Relaxed structures from a DFT study of RuCl2(CO)3 adsorbed on Al-terminated RuAl(100) precovered with 5.6 CH3 per nm²

They can include metastable forms and reference structures, such as a clean host or a free molecule. Learned potentials proposed many of the starting structures, and made any amorphous part.

A slab (Al48C9Cl2H18O3Ru37), relaxed in rev-vdW-DF2 with the first 48 atoms held:
117
Lattice="10.7907 0 0 -4.1503 9.9606 0 0 0 27.5" pbc="T T F"
Al 0 0 6
Al 4.15 0.83 6
Al 8.3 1.66 6
Al 1.66 2.49 6
Al 5.81 3.32 6
Al -0.83 4.15 6
Al 3.32 4.98 6
Al 7.471 5.81 6
Al 0.83 6.64 6
Al 4.98 7.471 6
Al -1.66 8.3 6
Al 2.49 9.131 6
Ru 2.075 0.415 7.496
Ru 6.225 1.245 7.496
Ru -0.415 2.075 7.496
Ru 3.735 2.905 7.496
Ru 7.886 3.735 7.496
Ru 1.245 4.565 7.496
Ru 5.395 5.395 7.496
Ru -1.245 6.225 7.496
Ru 2.905 7.056 7.496
Ru 7.055 7.886 7.496
Ru 0.415 8.716 7.496
Ru 4.565 9.546 7.496
Al 0 0 8.993
Al 4.15 0.83 8.993
Al 8.3 1.66 8.993
Al 1.66 2.49 8.993
Al 5.81 3.32 8.993
Al -0.83 4.15 8.993
Al 3.32 4.98 8.993
Al 7.471 5.81 8.993
Al 0.83 6.64 8.993
Al 4.98 7.471 8.993
Al -1.66 8.3 8.993
Al 2.49 9.131 8.993
Ru 2.075 0.415 10.489
Ru 6.225 1.245 10.489
Ru -0.415 2.075 10.489
Ru 3.735 2.905 10.489
Ru 7.886 3.735 10.489
Ru 1.245 4.565 10.489
Ru 5.395 5.395 10.489
Ru -1.245 6.225 10.489
Ru 2.905 7.056 10.489
Ru 7.055 7.886 10.489
Ru 0.415 8.716 10.489
Ru 4.565 9.546 10.489
Al 4.145 0.827 11.98
Al 8.286 1.661 11.981
Al 1.66 2.489 11.969
Al 5.826 3.335 11.98
Al -0.819 4.167 11.983
Al 3.327 4.963 11.979
Al 7.464 5.827 12.02
Al 0.819 6.657 12.001
Al 4.991 7.479 12.001
Al -1.679 8.276 12.004
Al 2.493 9.115 11.975
Al -4.14 9.949 11.987
Ru 2.096 0.376 13.52
Ru 6.207 1.243 13.493
Ru -0.437 2.072 13.474
Ru 3.755 2.89 13.481
Ru 7.912 3.76 13.507
Ru 1.263 4.616 13.514
Ru 5.365 5.417 13.534
Ru 2.928 6.995 13.501
Ru 0.368 8.73 13.507
Ru 4.594 9.556 13.521
Ru -1.242 6.225 13.557
Ru 7.042 7.887 13.559
Al 1.655 2.49 14.713
Al 2.482 9.108 14.711
Al 5.823 3.328 14.821
Al 0.023 0.042 14.935
Al 8.283 1.665 14.906
Al -0.794 4.143 14.889
Al 4.139 0.848 15.069
Al 3.319 4.892 15.086
Al 7.431 5.806 15.074
Al 0.855 6.698 15.058
Al 4.964 7.488 15.065
Al -1.683 8.261 15.092
O 6.23 3.034 16.761
C 7.317 2.576 17.009
C 3.24 4.44 17.038
C 1.171 7.047 16.998
C 4.708 7.675 17.028
C 4.076 1.007 17.061
C 7.161 5.707 17.056
C -1.704 8.127 17.082
Cl 0.137 0.561 17.195
H 2.677 3.498 17.175
Cl -0.533 3.859 17.156
H 2.24 6.969 17.22
H 0.862 8.072 17.245
H 3.82 8.302 17.197
H 6.2 5.24 17.302
H 3.05 0.833 17.419
H 4.368 2.001 17.413
H -1.475 7.099 17.391
H 4.234 4.268 17.477
H 4.533 6.724 17.549
H 7.147 6.704 17.5
H 5.557 8.173 17.516
H -2.693 8.383 17.48
H 4.729 0.277 17.567
H 7.956 5.135 17.558
H -0.981 8.787 17.565
Ru 8.84 1.893 17.737
H 2.735 5.188 17.659
H 0.635 6.373 17.683
C 7.788 0.516 18.449
O 2.942 9.737 18.991
C 9.234 2.408 19.556
O 9.302 2.81 20.631

A slab (Al48C9Cl2H18O3Ru37), relaxed in rev-vdW-DF2 with the first 48 atoms held:
117
Lattice="10.7907 0 0 -4.1503 9.9606 0 0 0 27.5" pbc="T T F"
Al 0 0 6
Al 4.15 0.83 6
Al 8.3 1.66 6
Al 1.66 2.49 6
Al 5.81 3.32 6
Al -0.83 4.15 6
Al 3.32 4.98 6
Al 7.471 5.81 6
Al 0.83 6.64 6
Al 4.98 7.471 6
Al -1.66 8.3 6
Al 2.49 9.131 6
Ru 2.075 0.415 7.496
Ru 6.225 1.245 7.496
Ru -0.415 2.075 7.496
Ru 3.735 2.905 7.496
Ru 7.886 3.735 7.496
Ru 1.245 4.565 7.496
Ru 5.395 5.395 7.496
Ru -1.245 6.225 7.496
Ru 2.905 7.056 7.496
Ru 7.055 7.886 7.496
Ru 0.415 8.716 7.496
Ru 4.565 9.546 7.496
Al 0 0 8.993
Al 4.15 0.83 8.993
Al 8.3 1.66 8.993
Al 1.66 2.49 8.993
Al 5.81 3.32 8.993
Al -0.83 4.15 8.993
Al 3.32 4.98 8.993
Al 7.471 5.81 8.993
Al 0.83 6.64 8.993
Al 4.98 7.471 8.993
Al -1.66 8.3 8.993
Al 2.49 9.131 8.993
Ru 2.075 0.415 10.489
Ru 6.225 1.245 10.489
Ru -0.415 2.075 10.489
Ru 3.735 2.905 10.489
Ru 7.886 3.735 10.489
Ru 1.245 4.565 10.489
Ru 5.395 5.395 10.489
Ru -1.245 6.225 10.489
Ru 2.905 7.056 10.489
Ru 7.055 7.886 10.489
Ru 0.415 8.716 10.489
Ru 4.565 9.546 10.489
Al 4.167 0.837 11.982
Al 8.303 1.667 11.983
Al 1.656 2.511 11.983
Al 5.814 3.337 11.99
Al -0.816 4.176 12.01
Al 3.32 4.982 12
Al 7.477 5.787 12.008
Al 0.832 6.628 12.014
Al 4.973 7.471 11.989
Al -1.67 8.279 11.979
Al 2.473 9.115 11.976
Al 6.633 9.956 11.959
Ru 2.08 0.415 13.448
Ru 6.246 1.251 13.502
Ru -0.428 2.108 13.504
Ru 3.721 2.924 13.52
Ru 7.924 3.717 13.53
Ru 5.383 5.437 13.533
Ru 2.923 7.03 13.54
Ru 7.042 7.835 13.511
Ru 0.385 8.689 13.504
Ru 4.547 9.55 13.471
Ru 1.266 4.581 13.556
Ru -1.25 6.229 13.557
Al 6.641 9.957 14.704
Al 4.134 0.826 14.846
Al 5.83 3.332 14.8
Al 2.475 9.122 14.793
Al 1.652 2.463 14.89
Al -1.698 8.319 14.899
Al 8.327 1.632 15.06
Al -0.804 4.176 15.077
Al 3.347 4.981 15.101
Al 7.461 5.759 15.071
Al 0.847 6.653 15.082
Al 4.981 7.54 15.082
O 2.15 9.371 16.851
C 8.502 1.406 17.042
O 5.652 2.933 16.966
C 7.261 5.522 17.041
C 5.069 7.963 17.039
C -0.734 4.243 17.069
C 3.497 5.017 17.095
C 0.963 6.775 17.078
Cl 1.622 2 17.177
Cl -1.942 8.715 17.181
H 5.768 8.801 17.214
C 1.096 9.788 17.191
H 9.559 1.518 17.33
C 4.825 2.145 17.259
H 6.2 5.534 17.309
H 8.197 0.412 17.381
H 0.278 4.04 17.435
H 7.663 4.555 17.36
H 4.503 4.777 17.449
H -1.018 5.241 17.419
H 1.867 7.296 17.402
H 4.097 8.276 17.444
Ru 3.706 0.727 17.547
H -1.402 3.522 17.544
H 1.011 5.784 17.527
H 3.276 6.017 17.476
H 0.094 7.29 17.511
H 7.927 2.143 17.623
H 2.796 4.32 17.579
H 7.761 6.304 17.631
H 5.417 7.136 17.665
C 3.356 0.644 19.526
O 3.456 0.643 20.666

A slab (Al48C9Cl2H18O3Ru37), relaxed in rev-vdW-DF2 with the first 48 atoms held:
117
Lattice="10.7907 0 0 -4.1503 9.9606 0 0 0 27.5" pbc="T T F"
Al 0 0 6
Al 4.15 0.83 6
Al 8.3 1.66 6
Al 1.66 2.49 6
Al 5.81 3.32 6
Al -0.83 4.15 6
Al 3.32 4.98 6
Al 7.471 5.81 6
Al 0.83 6.64 6
Al 4.98 7.471 6
Al -1.66 8.3 6
Al 2.49 9.131 6
Ru 2.075 0.415 7.496
Ru 6.225 1.245 7.496
Ru -0.415 2.075 7.496
Ru 3.735 2.905 7.496
Ru 7.886 3.735 7.496
Ru 1.245 4.565 7.496
Ru 5.395 5.395 7.496
Ru -1.245 6.225 7.496
Ru 2.905 7.056 7.496
Ru 7.055 7.886 7.496
Ru 0.415 8.716 7.496
Ru 4.565 9.546 7.496
Al 0 0 8.993
Al 4.15 0.83 8.993
Al 8.3 1.66 8.993
Al 1.66 2.49 8.993
Al 5.81 3.32 8.993
Al -0.83 4.15 8.993
Al 3.32 4.98 8.993
Al 7.471 5.81 8.993
Al 0.83 6.64 8.993
Al 4.98 7.471 8.993
Al -1.66 8.3 8.993
Al 2.49 9.131 8.993
Ru 2.075 0.415 10.489
Ru 6.225 1.245 10.489
Ru -0.415 2.075 10.489
Ru 3.735 2.905 10.489
Ru 7.886 3.735 10.489
Ru 1.245 4.565 10.489
Ru 5.395 5.395 10.489
Ru -1.245 6.225 10.489
Ru 2.905 7.056 10.489
Ru 7.055 7.886 10.489
Ru 0.415 8.716 10.489
Ru 4.565 9.546 10.489
Al 4.12 0.848 11.977
Al 8.282 1.646 11.99
Al 1.673 2.473 11.963
Al 5.83 3.331 11.984
Al -0.819 4.154 11.963
Al 3.338 4.997 11.989
Al 7.441 5.833 12.012
Al 0.831 6.664 11.973
Al 5.005 7.463 12.026
Al -1.668 8.278 11.997
Al 2.5 9.116 11.995
Al 6.627 9.939 11.993
Ru 2.068 0.353 13.515
Ru 6.174 1.218 13.485
Ru -0.432 2.068 13.471
Ru 3.775 2.937 13.497
Ru 7.913 3.765 13.489
Ru 1.271 4.573 13.464
Ru -1.272 6.208 13.508
Ru 2.941 7.058 13.53
Ru 0.4 8.786 13.502
Ru 5.38 5.375 13.571
Ru 7.068 7.897 13.588
Ru 4.55 9.526 13.552
Al 1.67 2.469 14.7
Al 0.827 6.671 14.711
Al 10.765 0.038 14.936
Al 8.278 1.659 14.852
Al 5.879 3.275 14.905
Al -0.78 4.135 14.866
Al 2.459 9.138 15.047
Al 4.068 0.901 15.065
Al 3.298 4.968 15.087
Al 7.446 5.81 15.069
Al 4.989 7.461 15.104
Al -1.617 8.255 15.085
C 7.621 2.317 16.788
O 6.493 2.832 16.794
C 3.677 1.325 16.993
C -1.207 8.079 17.033
C 2.329 9.291 17.026
H 2.602 1.571 17.1
Cl -0.287 3.897 17.138
C 3.07 4.762 17.059
C 7.495 5.715 17.058
C 4.851 7.365 17.09
Cl -0.08 0.494 17.229
H 5.873 0.187 17.347
H 4.235 2.203 17.347
H 2.474 3.871 17.302
H -1.118 7.018 17.309
H -0.243 8.554 17.253
H 8.455 5.314 17.402
H 3.81 7.429 17.417
H 3.342 9.423 17.422
H 6.7 5.071 17.459
H 2.55 5.627 17.503
H 5.24 6.415 17.462
H 7.377 6.708 17.506
H 1.912 8.391 17.506
H 4.031 4.659 17.587
H 5.415 8.171 17.578
H 3.856 0.507 17.703
H -1.961 8.531 17.698
Ru 9.026 2.186 18.102
C 8.203 0.931 19.233
C 8.335 3.437 19.279
O 7.725 0.231 20.01
O 7.908 4.177 20.055

A slab (Al48C9Cl2H18O3Ru37), relaxed in rev-vdW-DF2 with the first 48 atoms held:
117
Lattice="10.7907 0 0 -4.1503 9.9606 0 0 0 27.5" pbc="T T F"
Al 0 0 6
Al 4.15 0.83 6
Al 8.3 1.66 6
Al 1.66 2.49 6
Al 5.81 3.32 6
Al -0.83 4.15 6
Al 3.32 4.98 6
Al 7.471 5.81 6
Al 0.83 6.64 6
Al 4.98 7.471 6
Al -1.66 8.3 6
Al 2.49 9.131 6
Ru 2.075 0.415 7.496
Ru 6.225 1.245 7.496
Ru -0.415 2.075 7.496
Ru 3.735 2.905 7.496
Ru 7.886 3.735 7.496
Ru 1.245 4.565 7.496
Ru 5.395 5.395 7.496
Ru -1.245 6.225 7.496
Ru 2.905 7.056 7.496
Ru 7.055 7.886 7.496
Ru 0.415 8.716 7.496
Ru 4.565 9.546 7.496
Al 0 0 8.993
Al 4.15 0.83 8.993
Al 8.3 1.66 8.993
Al 1.66 2.49 8.993
Al 5.81 3.32 8.993
Al -0.83 4.15 8.993
Al 3.32 4.98 8.993
Al 7.471 5.81 8.993
Al 0.83 6.64 8.993
Al 4.98 7.471 8.993
Al -1.66 8.3 8.993
Al 2.49 9.131 8.993
Ru 2.075 0.415 10.489
Ru 6.225 1.245 10.489
Ru -0.415 2.075 10.489
Ru 3.735 2.905 10.489
Ru 7.886 3.735 10.489
Ru 1.245 4.565 10.489
Ru 5.395 5.395 10.489
Ru -1.245 6.225 10.489
Ru 2.905 7.056 10.489
Ru 7.055 7.886 10.489
Ru 0.415 8.716 10.489
Ru 4.565 9.546 10.489
Al 4.132 0.802 12.006
Al 8.289 1.632 11.962
Al 1.682 2.486 11.98
Al 5.787 3.32 11.978
Al -0.845 4.167 11.965
Al 3.337 4.986 11.98
Al 7.489 5.834 11.988
Al 0.85 6.668 11.991
Al 4.988 7.45 11.991
Al -1.672 8.317 12.02
Al 2.471 9.141 12.007
Al -4.139 9.943 11.99
Ru 6.171 1.255 13.517
Ru -0.394 2.087 13.452
Ru 3.751 2.864 13.522
Ru 7.845 3.721 13.453
Ru 1.224 4.591 13.469
Ru 5.45 5.394 13.523
Ru -1.205 6.261 13.507
Ru 2.918 7.109 13.532
Ru 4.571 9.486 13.508
Ru 2.064 0.412 13.564
Ru 7.031 7.883 13.564
Ru 0.402 8.701 13.57
Al 8.298 1.641 14.701
Al 3.328 4.983 14.71
Al -0.842 4.123 14.815
Al 10.755 0.067 14.906
Al 1.669 2.544 14.89
Al 7.575 5.765 14.905
Al 4.111 0.787 15.107
Al 5.78 3.33 15.069
Al 0.875 6.645 15.069
Al 4.988 7.407 15.109
Al -1.711 8.284 15.101
Al 2.495 9.187 15.078
C -1.632 4.287 16.767
O 8.231 5.093 16.855
C 2.78 9.56 17.02
C 3.955 0.649 17.092
Cl 1.636 3.187 17.148
C 5.664 3.495 17.053
C 0.993 6.563 17.056
C 5.056 7.159 17.089
C -2.142 8.108 17.05
H 6.769 0.675 17.201
Cl 10.252 0.691 17.158
H -3.036 7.489 17.213
H 3.81 9.329 17.31
H 2.937 0.903 17.417
H 4.607 3.487 17.366
H 6.11 4.42 17.435
H 1.966 6.182 17.407
H 5.722 6.324 17.355
H 0.002 9.58 17.416
H 0.218 5.895 17.451
H 4.061 6.915 17.496
H 0.837 7.546 17.519
H -2.367 9.094 17.48
H 4.647 1.302 17.633
H 6.157 2.663 17.578
H -1.329 7.666 17.644
H 5.422 8.041 17.634
H 2.115 9.021 17.706
Ru -0.712 3.063 17.959
C 8.595 2.572 18.972
C -0.448 4.363 19.265
O 7.713 2.265 19.647
O -0.319 5.138 20.107

A slab (Al48C9Cl2H18O3Ru37), relaxed in rev-vdW-DF2 with the first 48 atoms held:
117
Lattice="10.7907 0 0 -4.1503 9.9606 0 0 0 27.5" pbc="T T F"
Al 0 0 6
Al 4.15 0.83 6
Al 8.3 1.66 6
Al 1.66 2.49 6
Al 5.81 3.32 6
Al -0.83 4.15 6
Al 3.32 4.98 6
Al 7.471 5.81 6
Al 0.83 6.64 6
Al 4.98 7.471 6
Al -1.66 8.3 6
Al 2.49 9.131 6
Ru 2.075 0.415 7.496
Ru 6.225 1.245 7.496
Ru -0.415 2.075 7.496
Ru 3.735 2.905 7.496
Ru 7.886 3.735 7.496
Ru 1.245 4.565 7.496
Ru 5.395 5.395 7.496
Ru -1.245 6.225 7.496
Ru 2.905 7.056 7.496
Ru 7.055 7.886 7.496
Ru 0.415 8.716 7.496
Ru 4.565 9.546 7.496
Al 0 0 8.993
Al 4.15 0.83 8.993
Al 8.3 1.66 8.993
Al 1.66 2.49 8.993
Al 5.81 3.32 8.993
Al -0.83 4.15 8.993
Al 3.32 4.98 8.993
Al 7.471 5.81 8.993
Al 0.83 6.64 8.993
Al 4.98 7.471 8.993
Al -1.66 8.3 8.993
Al 2.49 9.131 8.993
Ru 2.075 0.415 10.489
Ru 6.225 1.245 10.489
Ru -0.415 2.075 10.489
Ru 3.735 2.905 10.489
Ru 7.886 3.735 10.489
Ru 1.245 4.565 10.489
Ru 5.395 5.395 10.489
Ru -1.245 6.225 10.489
Ru 2.905 7.056 10.489
Ru 7.055 7.886 10.489
Ru 0.415 8.716 10.489
Ru 4.565 9.546 10.489
Al 4.154 0.808 11.992
Al 8.279 1.634 11.989
Al 1.642 2.484 11.956
Al 5.818 3.322 11.959
Al -0.822 4.162 11.967
Al 3.328 5.004 11.991
Al 7.474 5.825 11.998
Al 0.849 6.66 12.009
Al 4.975 7.49 12.005
Al -1.659 8.29 11.986
Al 2.495 9.11 12.023
Al 6.627 9.951 12
Ru 3.729 2.901 13.441
Ru 2.081 0.39 13.491
Ru 6.209 1.204 13.512
Ru -0.467 2.062 13.475
Ru 7.905 3.724 13.476
Ru 1.267 4.588 13.496
Ru 5.395 5.425 13.515
Ru -1.224 6.233 13.511
Ru 7.049 7.91 13.543
Ru 2.919 7.048 13.568
Ru 0.41 8.716 13.557
Ru 4.566 9.561 13.579
Al 1.635 2.484 14.698
Al 5.818 3.314 14.704
Al -0.807 4.139 14.811
Al 7.482 5.787 14.914
Al -1.67 8.272 14.907
Al 3.344 4.947 15.034
Al 5.004 7.491 14.968
Al 0.018 0.072 15.07
Al 4.126 0.861 15.054
Al 8.252 1.665 15.064
Al 0.859 6.616 15.076
Al 2.468 9.116 15.09
O -1.126 4.356 16.773
C 0.279 0.69 16.966
C 3.953 1.162 17.023
C 3.554 4.524 16.968
C 0.993 6.269 17.047
H -0.022 1.746 17.061
C 8.129 1.768 17.056
H 4.421 3.859 17.095
C -2.028 5.092 17.076
C 2.216 9.12 17.069
Cl -1.937 8.147 17.192
H 1.335 0.617 17.252
H 3.077 1.783 17.263
H 0.946 5.196 17.265
Cl 5.352 7.509 17.254
H 1.257 8.659 17.328
H 4.829 1.691 17.432
H 7.115 2.081 17.355
H 2.693 3.976 17.382
H 1.953 6.631 17.429
H 6.353 0.173 17.475
H 8.302 0.78 17.5
H 8.841 2.45 17.53
H 3.858 0.227 17.592
H 3.715 5.41 17.597
H 0.198 6.764 17.622
H 3.008 8.56 17.588
H 10.492 0.122 17.711
Ru 7.472 6.177 17.739
C 6.54 4.696 18.416
O 6.053 3.809 18.965
C 7.702 6.76 19.585
O -2.774 6.978 20.668

A slab (Al48C6H18Ru36), relaxed in rev-vdW-DF2 with the first 48 atoms held:
108
Lattice="10.7907 0 0 -4.1503 9.9606 0 0 0 27.5" pbc="T T F"
Al 0 0 6
Al 4.15 0.83 6
Al 8.3 1.66 6
Al 1.66 2.49 6
Al 5.81 3.32 6
Al -0.83 4.15 6
Al 3.32 4.98 6
Al 7.471 5.81 6
Al 0.83 6.64 6
Al 4.98 7.471 6
Al -1.66 8.3 6
Al 2.49 9.131 6
Ru 2.075 0.415 7.496
Ru 6.225 1.245 7.496
Ru -0.415 2.075 7.496
Ru 3.735 2.905 7.496
Ru 7.886 3.735 7.496
Ru 1.245 4.565 7.496
Ru 5.395 5.395 7.496
Ru -1.245 6.225 7.496
Ru 2.905 7.056 7.496
Ru 7.055 7.886 7.496
Ru 0.415 8.716 7.496
Ru 4.565 9.546 7.496
Al 0 0 8.993
Al 4.15 0.83 8.993
Al 8.3 1.66 8.993
Al 1.66 2.49 8.993
Al 5.81 3.32 8.993
Al -0.83 4.15 8.993
Al 3.32 4.98 8.993
Al 7.471 5.81 8.993
Al 0.83 6.64 8.993
Al 4.98 7.471 8.993
Al -1.66 8.3 8.993
Al 2.49 9.131 8.993
Ru 2.075 0.415 10.489
Ru 6.225 1.245 10.489
Ru -0.415 2.075 10.489
Ru 3.735 2.905 10.489
Ru 7.886 3.735 10.489
Ru 1.245 4.565 10.489
Ru 5.395 5.395 10.489
Ru -1.245 6.225 10.489
Ru 2.905 7.056 10.489
Ru 7.055 7.886 10.489
Ru 0.415 8.716 10.489
Ru 4.565 9.546 10.489
Al 4.145 0.839 11.986
Al 8.289 1.64 11.967
Al 1.657 2.478 11.962
Al 5.811 3.325 11.969
Al -0.813 4.167 11.961
Al 3.328 5.001 11.991
Al 7.457 5.804 11.987
Al 0.834 6.662 11.992
Al 4.993 7.477 11.998
Al -1.655 8.3 11.992
Al 2.477 9.11 12.002
Al 6.64 9.941 11.982
Ru 2.106 0.382 13.53
Ru 6.194 1.2 13.531
Ru -0.425 2.072 13.497
Ru 3.731 2.931 13.48
Ru 7.899 3.737 13.468
Ru 1.28 4.577 13.508
Ru -1.287 6.25 13.532
Ru 7.087 7.83 13.539
Ru 4.529 9.514 13.532
Ru 5.378 5.439 13.553
Ru 2.96 7.059 13.564
Ru 0.392 8.772 13.55
Al 1.669 2.472 14.74
Al 5.809 3.323 14.721
Al -0.81 4.175 14.747
Al 0.828 6.671 14.74
Al 6.645 9.93 14.739
Al 8.272 1.652 14.758
Al 4.127 0.91 15.091
Al 3.332 4.982 15.101
Al 7.446 5.724 15.083
Al 5.042 7.509 15.112
Al -1.656 8.294 15.111
Al 2.451 9.094 15.104
C 4.035 1.347 17.048
C 7.474 5.159 17.021
H 6.953 4.187 17.131
C 3.182 4.93 17.094
C 5.359 7.854 17.061
C -1.641 8.238 17.108
C 2.335 9.041 17.096
H 3.167 1.996 17.256
H 6.441 7.877 17.259
H 4.955 8.841 17.336
H 4.926 1.918 17.369
H 2.45 4.175 17.426
H 8.509 4.988 17.371
H 1.286 9.059 17.421
H 2.841 5.901 17.491
H -2.176 7.362 17.499
H 2.792 8.13 17.505
H -0.611 8.179 17.496
H 4.137 4.694 17.594
H -2.103 9.133 17.555
H 2.832 9.901 17.579
H 3.952 0.482 17.718
H 6.999 5.851 17.73
H 4.914 7.116 17.747
